Compound	Case	Method	Remark	Tension-positive in-plane stress of the strain-matched bulk in the direction of the 7.08 Å cell edge [GPa]	Bulk in-plane stress normal to the 7.08 Å cell axis at the film's strain (negative if compressive) [GPa]	in-plane shear stress along the 7.08 Å cell axis (absolute value, bulk reference at the same strain) [GPa]
free-standing Hf0.5Zr0.5O2 slab (parent phase: non-polar orthorhombic Pbcn, orientation: (111), cation layers: 5)	Miller indices referred to a 4.9 × 5.7 × 5.2 Å cell, alternating Hf and Zr planes, under -1.5% biaxial strain, clean surfaces	r²SCAN+rVV10	not checked against measurements	-4.90	-3.07	1.21